First-principles data

Rb2CuAgZn2Se4 (C2/m), [100] axis strained uniaxially by -1.6%; DFT-r2SCAN; cell volume per atom 26.7 Å3/atom
MgCd3S4 (P-43m); PET-OMAD-S (machine-learned potential); cell volume per atom 24.2 Å3/atom